First-principles data

* Zn2In3 (space group P63/mmc), Cd substituting for In (10-fold site), 1 in 18: r2SCAN density of states within about 0.4 eV of the Fermi energy 0.349 states/eV per atom
* La$_{5}$Ir$_{2}$Sn (space group Fmmm): r2SCAN+SOC density of states within about 0.4 eV of the Fermi energy 0.880 states/eV per atom
* Ni2Zr2Ge3 (space group P21/m), Mn substituting for Ni, 1 in 8: PBEsol density of states within about 0.4 eV of the Fermi energy 0.472 states/eV per atom
* Ag$_{4}$Zn$_{2}$Al (space group Cmmm), neutral Zn vacancy ($\mathrm{V_{Zn}}$), 28-atom host supercell: HSE06 (remark: doubtful) density of states within about 0.4 eV of the Fermi energy 0.250 states/eV per atom
* VFe$_{4}$Au (space group F$\bar{4}$3m), neutral antisite vanadium on the Fe sublattice, 24-atom host supercell: OFR2 (remark: doubtful) density of states within about 0.4 eV of the Fermi energy 0.647 states/eV per atom, spin polarization P close to the Fermi level -10.28 %, net spin magnetisation per cell 21.81 μ_B, largest atomic spin magnetic moment 2.121 μ_B
* LuPtAl (space group Pnma): TM density of states within about 0.4 eV of the Fermi energy 0.458 states/eV per atom
* BaSi$_{2}$ (space group P6/mmm), substitutional Cs on the Ba site ($\mathrm{Cs_{Ba}}$), 6.25% Cs doping: HSE06 density of states within about 0.4 eV of the Fermi energy 0.405 states/eV per atom
* Ta2NbWSi8 (space group P2/m), neutral Ta vacancy (site 1 of 2), 24-atom cell: rMS-RPBEl density of states within about 0.4 eV of the Fermi energy 0.324 states/eV per atom
* Ta$_{4}$N$_{5}$ (space group I4/m), substitutional Ca on the Ta site ($\mathrm{Ca_{Ta}}$), 6.25% Ca doping: vdW-DF-C09 density of states within about 0.4 eV of the Fermi energy 0.210 states/eV per atom
* NbWS$_{2}$Te$_{2}$, sheet: BEEF-vdW (remark: doubtful: the cells may differ in a second way, such as a distortion that only some of them made, so their differences needn't come from the stated change) density of states within about 0.4 eV of the Fermi energy 0.549 states/eV per atom
* NiCo2Te4 (space group I41/amd), neutral Co vacancy, 28-atom cell: AM05 density of states within about 0.4 eV of the Fermi energy 0.626 states/eV per atom
* La$_{2}$Rh$_{3}$Zn (space group R$\bar{3}$m), neutral antisite La on the Rh sublattice ($\mathrm{La_{Rh}}$), 24-atom host supercell: r2SCAN+rVV10+SOC density of states within about 0.4 eV of the Fermi energy 0.539 states/eV per atom
* Ta2NbRu (space group Fm-3m), neutral Nb vacancy, 32-atom cell: LDA (VWN) density of states within about 0.4 eV of the Fermi energy 0.674 states/eV per atom
* LaFe$_{5}$Al$_{7}$ (space group C2), substitutional Zn on the Al site ($\mathrm{Zn_{Al}}$) (next to 7 Al, 6 Fe and 1 La), sublattice concentration 1/14: PBEsol density of states within about 0.4 eV of the Fermi energy 0.696 states/eV per atom, spin polarization P close to the Fermi level -17.78 %, net spin magnetisation per cell 15.47 μ_B, largest atomic spin magnetic moment 2.060 μ_B
* 1T-HfTe$_{2}$ (space group P$\bar{3}$m1), substitutional Mg on the Hf site ($\mathrm{Mg_{Hf}}$), 11.1% Mg doping: r2SCAN+rVV10 density of states within about 0.4 eV of the Fermi energy 0.278 states/eV per atom
* Ni$_{31}$Si$_{12}$ (space group P321), neutral Ni vacancy ($\mathrm{V_{Ni}}$) (site 8 of 8), 43-atom host supercell: PBEsol density of states within about 0.4 eV of the Fermi energy 0.700 states/eV per atom